First-principles data

At the r²SCAN level, AgNi$_3$Co$_4$ (P2/m) shows a DOS near E$_F$ (about ±0.2 eV) of 0.822 states/eV per atom, a spin polarization near E$_F$ of -66.39 % and a maximum spin magnetic moment on a single atom of 1.958 μB. At the GGA-PBEsol level, Ni$_2$W (Cmcm) (biaxial ε$_∥$ = -2%, (001) plane) shows a DOS near E$_F$ (about ±0.2 eV) of 0.742 states/eV per atom, a strain energy per atom of 18.08 meV per atom and a direction-averaged in-plane stress σ$_{ip}$ (positive for tension) of -12.31 GPa. At the PBEsol+SOC level, Co$_5$Fe$_3$Mn$_2$ (P4/mmm) shows a DOS near E$_F$ (about ±0.2 eV) of 1.405 states/eV per atom, a maximum spin magnetic moment on a single atom of 2.101 μB and a largest orbital moment magnitude on any atom of 0.046 μB. At the WC level, L12 Pd$_3$Fe (P = 5 GPa) shows a DOS near E$_F$ (about ±0.2 eV) of 0.722 states/eV per atom, a spin polarization near E$_F$ of -43.80 % and a maximum spin magnetic moment on a single atom of 3.356 μB. Experiment gives Pd3Fe (Pm-3m) at ambient pressure an ordered moment of 2.86 μB (for Fe, ordered alloy, neutron diffraction). According to WC, V$_7$Ge (I4/mmm) has a DOS near E$_F$ (about ±0.2 eV) of 1.375 states/eV per atom. At the OFR2 level, Tl$_2$Te$_5$ (C2/m) shows a DOS near E$_F$ (about ±0.2 eV) of 0.078 states/eV per atom. According to GGA-PBEsol, Sb6TeSe3 (Pm) (+1.2% biaxial strain in the (100) plane) has a DOS near E$_F$ (about ±0.2 eV) of 0.418 states/eV per atom, a strain energy per atom of 1.652 meV per atom and a direction-averaged in-plane stress σ$_{ip}$ (positive for tension) of 0.927 GPa. According to r²SCAN, Ag$_2$CaGeO$_4$ (I222) (keeping the SrAg$_2$GeO$_4$ lattice) has a DOS near E$_F$ (about ±0.2 eV) of 0.024 states/eV per atom.